Calculated properties

r²SCAN ΔSCF run on a-InGaZnO4 model prepared by cooling at 270 K/ps, Zn atom (neighbours O at 1.86, 1.94, 2.08 and 2.11 Å; nearest metal In at 3.02 Å; 2.69 Å from the defect) at an O vacancy (charge +2; the missing O was bonded to 1 In, 1 Ga and 1 Zn; nearest metals In at 2.6 Å, Zn at 2.7 Å, Zn at 2.8 Å, Ga at 2.9 Å and In at 3.1 Å) (remark: not checked against measurements; a learned potential made the glass; includes a lasting rearrangement of the glass; without the cell's charged background, about 0.2 eV higher per unit of positive charge) finished: Zn 2p XPS binding energy shift vs. the mean over Zn atoms in the defect-free film = 0.67 eV